According to MACE-MPA-0 (machine-learned potential), orthorhombic ZrFe3Co2 (space group #44) (remark: doubtful: the cell and its end members may not have kept one structure) has a ΔH_mix relative to ZrCo5 (F-43m) and ZrFe5 (F-43m) of -34.50 meV atom⁻¹.